Computed values

With G0W0 from r2SCAN, we obtain for wülfingite (zinc hydroxide) a difference between the direct and fundamental band gaps (G0W0 from r2SCAN) of 0.00 eV.